First-principles data

| crystal | theory | net change in energy since the start [eV] |
|---|---|---|
| Si: silicon with 3 B and 1 Ga added, and 3 Si removed, structure a1b76d | PBEsol | -0.67 |